DFT results

formula  symmetry  system  functional  remark  result
cubic LiAg2Ge  No. 225  averaged over orientations, single crystal with fully diffuse surfaces  PBEsol + a Boltzmann size-effect model  not checked against measurements; its bulk resistivity comes from a calculation that missed its lab check  thin-film resistivity at 295 K (5 nm thick) 22.2 μΩ cm; thin-film resistivity at 295 K (10 nm thick) 16.9 μΩ cm; thin-film resistivity at 295 K (20 nm thick) 14.0 μΩ cm; thin-film resistivity at 295 K (50 nm thick) 12.4 μΩ cm
gas-phase dissociative ionization e⁻ + EtPO3H2 → CH3CH2P(O)OH⁺ + OH + 2 e⁻  -  parent molecule: ethylphosphonic acid  CCSD(T)//ωB97X-D3(BJ)  not checked against measurements  thermochemical threshold energy at 0 K 12.50 eV
gas-phase dissociative ionization e⁻ + RuMeF3 → RuMeF2 + F⁺ + 2 e⁻  -  -  r2SCAN-D4//ωB97X-D3(BJ)  not checked against measurements; a ground state's spin is unsure  thermochemical threshold energy at 0 K 21.08 eV
rock salt-type Al0.67Sc0.33N:La (8.33% of cations)  -  stress-free, one quasi-random Al28Sc16La4N48 cell  r2SCAN+rVV10  -  effective coordination number of N 4.7; mean bond length of N 2.079 Å
hydroxylated monoclinic ZrO2(-111), with 4.5 bridging OH per nm²  -  etch step *Zr + *OH + HF(g) + HF(g) → *Zr-F + HF(g) + H2O(g) (HF turning OH into H2O, with a second HF as the proton's relay), 1.33 nm² cell  r2SCAN+rVV10  not checked against measurements  co-adsorption energy of both molecules before reaction (negative if bound) -1.97 eV; reaction energy (from the separated reactants to the separated products) -0.51 eV; reaction energy (from the separated reactants to the adsorbed products, before desorption) -2.50 eV; desorption energy of both gaseous products 1.99 eV
oxygen vacancy (V_O) close to the interface between amorphous HfO2 and amorphous InGaZnO4  -  3.1 Å into the amorphous HfO2 from interface 1, at a site bonded to 3 Hf, Fermi level at the VBM of amorphous InGaZnO4, against O2 molecules  r2SCAN  one site in one model; a nearby site is lower; a lower state of another sort isn't counted; a lower structure may be missing; not checked against measurements  formation energy (charge +2) 0.61 eV
tetragonal HfO2  -  Ni interstitial (Ni_i)  HSE06  a further charge may be stable; a lower state may be missing; this method missed its lab check  highest stable charge 4 e; lowest stable charge -2 e
monoclinic InGaZnO4  No. 10  Li–H complex (Li_Zn–H_i), Ga and Zn ordered in rows, charge 0  r2SCAN  such values missed their lab check, which had only other elements  initial-state Zn 2p binding-energy shift from the perfect crystal (one atom 3.7 Å from the defect's centre) -0.12 eV; initial-state Ga 2p binding-energy shift from the perfect crystal (one atom 3.8 Å from the defect's centre) -0.16 eV
silicon and titanium co-doped HfO2, monoclinic P21/c polymorph, 3.12% and 3.12% of cation sites respectively  -  stress-free, one quasi-random Hf30SiTiO64 cell  r2SCAN+rVV10  -  density 9.844 g/cm³; effective polar phonon frequency 343 cm-1
ion-pair production in the gas phase (e + WSCl2 → WCl2⁺ + S⁻ + e)  -  -  CCSD(T)//ωB97X-D3(BJ)  not checked against measurements; a ground state's spin is unsure  thermochemical threshold energy at 0 K 11.51 eV
zincblende GaAs  No. 216  Au interstitial (Au_i), with the pure elements as reservoirs  HSE06  a lower state may be missing; not checked against measurements  formation energy with Fermi level in mid gap 2.53 eV; most stable charge with Fermi level in mid gap 1 e; formation energy with Fermi level at valence band top (charge +1) 1.85 eV; formation energy with Fermi level at valence band top (charge -1) 4.31 eV
methylated a-SiO2 (SiOCH model) with 2.8 Si-CH3 and 1.4 OH per nm²  -  reaction iPrOH → OiPr* + H* (by O-H scission, opening one of the surface's Si-O bonds; iPrOH = isopropanol), 1.45 nm² cell  optB88-vdW//r2SCAN+rVV10  r2SCAN+rVV10 missed its lab check on barriers; one patch of a glass that a learned potential made; the slab may have a lower form  activation barrier (from the adsorbed state) 1.48 eV; transition-state energy (relative to the separated reactants) 0.52 eV
gaseous 1,1-dimethylhydrazine (Me2NNH2)  -  N atom (bonded to 2 H and N), isolated molecule  r2SCAN ΔSCF on r2SCAN+rVV10 geometries  -  core-level N 1s binding energy (from the vacuum level, calibrated to one measured line) 405.51 eV; core-level N 1s binding-energy shift (relative to N bonded to 3 H in gaseous NH3) -0.01 eV; initial-state part of the N 1s shift (relative to N bonded to 3 H in gaseous NH3) 0.79 eV; final-state (screening) part of the N 1s shift (relative to N bonded to 3 H in gaseous NH3) -0.80 eV
tetragonal P42/nmc ZrO2 with Ti substituting 18.8% of the cations  -  stress-free, one quasi-random Zr26Ti6O64 cell  HSE06 on r2SCAN+rVV10 geometries  not checked against measurements; the tetragonal cell is distorted, and is tetragonal only on average  highest filled level relative to the polar Pca21 phase's (aligned at the anions) -0.08 eV; lowest empty level relative to the polar Pca21 phase's (aligned at the anions) 0.16 eV
reaction WSF3(g) + e⁻ → WF3⁺(g) + S(g) + 2e⁻  -  -  ωB97M-V//ωB97X-D3(BJ)  not checked against measurements; a ground state's spin is unsure; spin-contaminated  thermochemical threshold energy at 0 K 13.20 eV
OsAl  Pm-3m  interstitial F, under 1 bar each of HF and H2, if no compound forms  r2SCAN+rVV10 on rescaled r2SCAN geometries  not checked against measurements  log10 of the solubility in F atoms per host atom (100 °C) -56.2; log10 of the solubility in F atoms per host atom (400 °C) -32.9; log10 of the solubility in F atoms per host atom (800 °C) -21.9